tetragonal tungsten hemiboride in I4/mcm, no. 140, +1.8% shear strain between [001] and [100]; GGA-PBEsol; density of electronic states g(E) within roughly 0.2 eV on either side of the Fermi level 0.573 states/eV per atom; energy difference ΔE with respect to the unstrained lattice 2.012 meV atom⁻¹; shearing stress 2.944 GPa